First-principles data

1. oxygen interstitial near the heterointerface of an amorphous Al2O3 film on amorphous InGaZnO4, within amorphous InGaZnO4, 1.5 Å off interface 1, attached to 1 O in charge state q = +2, to 1 Al and 1 Ga in charge state q = -2: HSE06 (remark: one site in one model; includes a wider rearrangement of the stack; not converged with the cell's size; this method missed its lab check) effective correlation energy U (charge +1) 1.05 eV
2. oxygen interstitial in a-InGaZnO4, at a site where it rests at charge 0 as a peroxide ion, with O bonded to Zn at 1.97 Å, Zn at 2.02 Å, In at 2.52 Å, and O bonded to Ga at 1.92 Å, In at 2.23 Å: HSE06 (remark: a learned potential made the glass; not checked against measurements, and a related check on crystals missed; a single hole may be bound too weakly; one site in one model; a lower form of another sort isn't counted) effective correlation energy U -0.97 eV
3. Ga dangling bond with two As and one O back-bond near the Al2O3/Ga-terminated GaAs(001) interface, 0.5 Å into GaAs from its cation-terminated (001) underside, which forms interface 2 with Al2O3: r2SCAN (remark: one site in one model; the same calculation in HSE06 failed its lab check on Si and SiC) effective correlation energy U (charge 0) 0.26 eV
4. O-vacancy defect near the interface between SiO2 and GaN(1-100), a-SiO2 side, 3.5 Å from interface 2, site with 2 Si nearest neighbors: TASK (remark: one site in one model; the same calculation in HSE06 missed its lab check) effective correlation energy U (charge +1) -1.34 eV
5. N occupying the oxygen site in amorphous 4:1:1 In-Ga-Zn oxide, O site originally coordinated by Ga (1.98 Å) and three In (2.11, 2.23 and 2.43 Å): HSE06 (remark: a learned potential made the glass; not checked against measurements, and a related check on crystals missed; a single hole may be bound too weakly; one site in one model) effective correlation energy U -0.15 eV
6. interstitial O2 molecule in amorphous In-Ga-Zn oxide (In:Ga:Zn = 1:4:1), next to a void, where at charge 0 it settles as molecular O2 in the triplet state, both O atoms lacking bonds to metal cations: HSE06 (relaxed in HSE06) (remark: a learned potential made the glass; not checked against measurements, and a related check on crystals missed; one site in one model) effective correlation energy U 0.00 eV
7. interstitial O2 molecule in amorphous In-Ga-Zn oxide (In:Ga:Zn = 1:2:1), void-adjacent site, q = 0 geometry: triplet O2, d(O–Zn) = 2.37 Å, no metal bond on the second O: HSE06 (relaxed in HSE06) (remark: a learned potential made the glass; not checked against measurements, and a related check on crystals missed; one site in one model; includes a lasting rearrangement of the glass) effective correlation energy U 0.14 eV
8. peroxo defect of charge +2 arising from hole self-trapping in noncrystalline In-Zn oxide (In:Zn molar ratio 2:1), on atoms within a few angstroms of one oxygen site at the valence band top, originally bonded to zinc at 1.88 and 1.90 Å and indium at 2.05 Å: DD-PBE0 (remark: a learned potential made the glass; not checked against measurements, and a related check on crystals missed; a single hole may be bound too weakly; one site in one model; includes a lasting rearrangement of the glass; a lower form of another sort isn't counted) effective correlation energy U -1.04 eV
9. interstitial O in amorphous In-Ga-Zn oxide (In:Ga:Zn = 1:1:4), at a site where it rests at charge 0 as a peroxide ion, with O bonded to Zn at 1.94 Å, Zn at 2.02 Å, Zn at 2.26 Å, and O bonded to In at 2.11 Å, In at 2.19 Å: HSE06 (relaxed in HSE06) (remark: a learned potential made the glass; not checked against measurements, and a related check on crystals missed; one site in one model) effective correlation energy U -1.33 eV
10. interstitial H near the orthorhombic Hf0.5Zr0.5O2(100)/amorphous SiO2 interface, within amorphous SiO2, 2.8 Å off interface 2, attached to 1 O in charge state q = +1, to 1 Si and 1 Zr in charge state q = -1: HSE06 (remark: one site in one model; its depth differs with its charge; this method missed its lab check) effective correlation energy U (charge 0) -2.74 eV
11. an interstitial O2 molecule in amorphous In-Zn oxide (In:Zn = 1:3), at a site beside a void where it rests at charge 0 as a triplet O2 molecule, with O bonded to no metal, and O bonded to no metal: HSE06 (relaxed in HSE06) (remark: a learned potential made the glass; not checked against measurements, and a related check on crystals missed; one site in one model) effective correlation energy U -0.09 eV
12. vacant N site near the junction of Si2N2O with the (001) surface of Si, a-Si2N2O side, 3.2 Å from interface 2, site with 3 Si nearest neighbors: r2SCAN (remark: one site in one model; the same calculation in HSE06 missed its lab check) effective correlation energy U (charge 0) -0.19 eV
13. N on O's site in amorphous In-Ga-Zn oxide (In:Ga:Zn = 3:2:1), at an O site originally bonded to Ga at 1.88 Å, Zn at 2.15 Å, In at 2.17 Å, Ga at 2.25 Å: HISS (remark: a learned potential made the glass; not checked against measurements, and a related check on crystals missed; a single hole may be bound too weakly; one site in one model) effective correlation energy U 0.42 eV
14. interstitial O2 molecule in amorphous In-Ga-Zn oxide (In:Ga:Zn = 10:1:1), next to a void, where at charge 0 it settles as molecular O2 in the triplet state, both O atoms lacking bonds to metal cations: DD-PBE0 (remark: a learned potential made the glass; not checked against measurements, and a related check on crystals missed; one site in one model; includes a lasting rearrangement of the glass) effective correlation energy U 0.36 eV
15. N vacancy near the interface of pseudomorphic Al0.25Ga0.75N on GaN(0001), GaN side of interface 1, the Ga-face (0001) of GaN facing Al0.25Ga0.75N, 4.2 Å in, 4 Ga neighbours: r2SCAN (remark: one site in one model; the same calculation in HSE06 missed its lab check) effective correlation energy U (charge +2) -0.04 eV, effective correlation energy U (charge +1) 2.54 eV, effective correlation energy U (charge 0) 0.15 eV
16. interstitial oxygen in amorphous indium gallium zinc oxide (In:Ga:Zn = 4:2:3), at a site where it rests at charge 0 as a peroxide ion, with O bonded to Ga at 1.89 Å, Zn at 2.09 Å, and O bonded to Ga at 2.05 Å, Zn at 2.25 Å, In at 2.40 Å: HSE06 (remark: a learned potential made the glass; not checked against measurements, and a related check on crystals missed; a single hole may be bound too weakly; one site in one model) effective correlation energy U -1.50 eV